DFT results

Formula, Space group, System, Theory, Elastic constant C11 [GPa], Elastic constant C12 [GPa], Elastic constant C13 [GPa], Elastic constant C33 [GPa], Elastic constant C44 [GPa]
Sn3SSeTe, P3m1, on the lattice of Pb3SSeTe, PET-OMat-S (machine-learned potential), 52.67, 16.99, 13.69, 17.07, -15.12